Computed values

At the GGA-PBEsol level, TiRuAl2 (F-43m) (-1.2% biaxial strain in the (001) plane) shows an E<sub>strained</sub> − E<sub>unstrained</sub> of 1.040 meV per atom and a mean in-plane stress σ<sub>∥</sub> (positive = tensile) of -0.968 GPa.

At the WC level, nickel monoboride (I4<sub>1</sub>/amd, No. 141) shows a D(E) averaged from about 0.2 eV below to about 0.2 eV above E<sub>F</sub> of 0.583 states/eV per atom.

According to GW (G0W0 from r2SCAN), H6 Na1 Ru1 Sc1 (F-43m, No. 216) (lattice fixed to that of NaYRuH<sub>6</sub>) has a computed electronic band gap of 3.50 eV.

According to r²SCAN, pyrochlore lutetium dititanate ([001] axis strained uniaxially by -0.5%) has a mass density of 7.428 g/cm3, a mean nearest-neighbour distance of 2.006 angstrom, a minimum first-shell distance around Ti of 1.947 angstrom, a longest center-to-vertex distance in the Ti coordination polyhedron of 1.949 angstrom and a mean transverse strain ε<sub>trans</sub> of 0.125 %. When unstrained Lu2Ti2O7 (Fd-3m) is measured, the density is 7290 kg/m³, or 7.29 g/cm³.

According to GGA-PBEsol, Cl6 K2 Rb1 Sc1 (R-3, No. 148) has a heat of formation of -2.11 eV atom⁻¹.

At the r²SCAN level, Ba2 O6 Sb1 V1 (Fm-3m, No. 225) (remark: doubtful: the run may have ended in a false, metastable or unconverged electronic or spin state) shows a lowest optical-branch frequency at the BZ center (negative for an imaginary mode) of -986.9 cm⁻¹.

According to r²SCAN, Ga5 In1 Rh4 Ru2 (I4/mmm, No. 139) has a computed electronic band gap of 0.00 eV.

At the HSEsol level, Al3 In1 N2 Sb2 (Cm, No. 8) shows an average volume per atom of 19.9 Å³/atom.

At the r²SCAN level, Ge2 Si1 Sn3 (Imm2, No. 44) shows a lattice constant a of 4.304 angstrom, a b of 12.82 angstrom, a lattice parameter c of 6.103 angstrom, a mass density of 5.221 g/cm3 and a mean nearest-neighbour distance of 2.523 angstrom.

At the MS-B86bl level, Cu1 Ge1 Rh2 (P4/mmm, No. 123) (remark: doubtful: it includes the strain energy of another functional's geometry) shows a heat of formation of -0.34 eV atom⁻¹.

At the PET-OMat-S (machine-learned potential) level, 4H-zinc(II) sulfide (P6<sub>3</sub>mc, No. 186) (pressure: 2.5 GPa) shows a lattice thermal conductivity (κ<sub>xx</sub> + κ<sub>yy</sub> + κ<sub>zz</sub>)/3 at room temperature of 32.52 W m-1 K-1, a basal-plane (⊥ c) lattice thermal conductivity at room temperature of 33.72 W m-1 K-1, a κ<sub>L</sub>,c(300 K) of 30.12 W m-1 K-1 and a Tr(κ<sub>L</sub>)/3 at room temperature with zero isotopic mass variance of 36.58 W m-1 K-1. Measurements on ZnS (F-43m) at ambient pressure find a thermal conductivity of 27 W/(m K) (m-ZnS grade). Measurements on ZnS (cubic, F-43m) find a thermal conductivity of 27 W/(m K) (single crystal, undoped). Measurements on ZnS (wurtzite, P63mc) at ambient pressure find a thermal conductivity of 27 W/(m K) (in the basal plane).

At the r²SCAN level, CdZnHg2STe3 (Amm2) (-1.6% biaxial strain in the (001) plane) shows a longest center-to-vertex distance in the Te coordination polyhedron of 2.841 angstrom and a strain along the (001) plane normal of 2.119 %.

At the r2SCAN+SOC level, Hf1 Ru2 Zr1 (P4/mmm, No. 123) shows a D(E) averaged from about 0.2 eV below to about 0.2 eV above E<sub>F</sub> of 0.199 states/eV per atom and a mean carrier speed at the Fermi energy of 5.785 10⁵ m/s.

According to r²SCAN, Ba1 Bi1 Br1 Ca1 (R-3m, No. 166) has an average volume per atom of 39.9 Å³/atom.

According to optB88-vdW, Cu1 Ta1 (Cmcm, No. 63) has an average volume per atom of 15.0 Å³/atom.

According to PET-MAD-S 1.6 (machine-learned potential), As1 Cu3 S4 (P-43m, No. 215) ((111) in-plane biaxial strain of +1%) (remark: without LO-TO splitting) has a highest-frequency Γ mode without LO–TO splitting of 315 cm⁻¹.